Computed values

At the r2SCAN level, MgRuO₄ (P2₁/c, no. 14) shows a D(EF) of 0.12 per eV per atom.
At the r2SCAN level, Ba₂RhCuZn₆ (Fm3̄m, no. 225) shows a D(EF) of 0.30 per eV per atom.
At the r2SCAN level, RbAu₅ (P6/mmm, no. 191) shows a D(EF) of 0.22 per eV per atom.
At the r2SCAN level, LaY2Cu3 (P4/mmm) shows a D(EF) of 0.67 per eV per atom.
According to r2SCAN, Rb5Tl9 (P-62m) has a D(EF) of 0.44 per eV per atom.
According to r2SCAN, CrMnCoSi (F4̄3m, no. 216) has a D(EF) of 0.31 per eV per atom.
At the r2SCAN level, Ni₅ZnAl₆ (Cmmm, no. 65) shows a D(EF) of 0.29 per eV per atom.
At the r2SCAN level, Y₂Au₃Sn₂ (R3̄m, no. 166) shows a D(EF) of 0.34 per eV per atom.
According to r2SCAN, Y₃MgCu₂AgIn₂ (Amm2, no. 38) has a D(EF) of 0.66 per eV per atom.
At the r2SCAN level, Ti₂Co₂In (Immm, no. 71) shows a D(EF) of 0.64 per eV per atom.
According to r2SCAN, Ti₂Pt₄Cu₃ (C2/m, no. 12) has a D(EF) of 0.47 per eV per atom.
According to r2SCAN, Ag₂Au₃Ge (P2₁/m, no. 11) has a D(EF) of 0.24 per eV per atom.